DFT results

| compound | space group | system | functional | result | measured |
|---|---|---|---|---|---|
| Y3Ru2Ge3 | Cmcm | - | r2SCAN+rVV10 | spin polarisation of the current, negative for the minority spin 0.0 %; root-mean-square Fermi velocity 3.02 10⁵ m/s; lowest plasma frequency of any direction 1.76 eV; resistivity times mean free path 33.6 10⁻¹⁶ Ω m²; resistivity times mean free path, along the best axis 22.0 10⁻¹⁶ Ω m²; resistivity times mean free path, along the worst axis 48.1 10⁻¹⁶ Ω m² | - |
| SrPd2As2 | I4/mmm | - | anisotropic Eliashberg theory in PBEsol | superconducting temperature by anisotropic Eliashberg theory 2.0 K | superconducting temperature = 0.92 K (ThCr2Si2 type, collapsed tetragonal) |
| AlSnO(BO<sub>3</sub>) | Pnma, no. 62 | temperature: 300 | r2SCAN | lattice thermal conductivity in its best direction at 300 K by the Boltzmann equation in r2SCAN 9.84 W/(m K); mean lattice thermal conductivity with one isotope of each element at 300 K by the Boltzmann equation in r2SCAN 7.71 W/(m K); share of the heat-carrying phonons' scattering that is by four-phonon collisions at 300 K by the Boltzmann equation in r2SCAN 4 %; free path beyond which half of the heat is carried at 300 K by the Boltzmann equation in r2SCAN 61.2 nm | - |
| LuPdAl | P-62m, no. 189 | - | r2SCAN | volume 19 Å³/atom | - |
| NaPb7S8 | Fm-3m | - | PBEsol | density 7.22 g/cm³; states at Fermi level 0.45 per eV per atom | - |
| MgIn<sub>2</sub>Si<sub>2</sub>O<sub>8</sub> | P2<sub>1</sub>/c, no. 14 | - | r2SCAN | density 4.61 g/cm³; cohesive energy 5.54 eV/atom | - |
| Cs<sub>2</sub>YF<sub>5</sub> | P4/mmm, no. 123 | - | r2SCAN | energy of formation -3.7 eV/atom | - |
| Tl<sub>3</sub>PS<sub>4</sub> | I-43m, no. 217 | - | r2SCAN+rVV10 | net moment 0.0 μB/atom | - |
| K<sub>2</sub>NaBF<sub>6</sub> | Fm-3m, no. 225 | - | r2SCAN | electronic permittivity 2.07; lowest optical vibration 122 cm⁻¹; highest vibration at Γ, with the longitudinal shift 699 cm⁻¹; polar coupling factor 1/ε∞ − 1/ε0 0.400 | - |
| Li<sub>2</sub>MgHfF<sub>8</sub> | I-4, no. 82 | temperature: 300 | Boltzmann equation in PET-MAD, on a structure that the potential relaxed and DFT didn't | mean lattice thermal conductivity at 300 K by the Boltzmann equation in a learned potential 2.03 W/(m K); lattice thermal conductivity in its best direction at 300 K by the Boltzmann equation in a learned potential 2.16 W/(m K); lattice thermal conductivity in its worst direction at 300 K by the Boltzmann equation in a learned potential 1.78 W/(m K); ratio of the best direction's lattice thermal conductivity to the worst's at 300 K by the Boltzmann equation in a learned potential 1.22; mean lattice thermal conductivity with one isotope of each element at 300 K by the Boltzmann equation in a learned potential 2.04 W/(m K); mean width of the phonons, as a share of their frequency, at 300 K by the Boltzmann equation in a learned potential 6.1 % | - |
| Heusler ScCu<sub>2</sub>In | Fm-3m, no. 225 | - | linear response in PBEsol | electron-phonon coupling λ 0.28 | - |
| (130)-oriented Cr<sub>3</sub>GeC surface | Cmcm, no. 63 | - | PBEsol | surface energy 1.8 J/m2 | - |